DFT results

* Ge3Se4O2 (space group P1), ε_biax = -2.4% in the (010) plane: DFT-LDA strain energy E_s 5.862 meV/atom, average in-plane stress (tensile positive) -1.700 GPa
* B20 RuSi, uniaxial strain ∥ [110]: +0.5%: r2SCAN meta-GGA (remark: without LO-TO splitting) maximum zone-center phonon frequency (no LO-TO splitting) 447 cm-1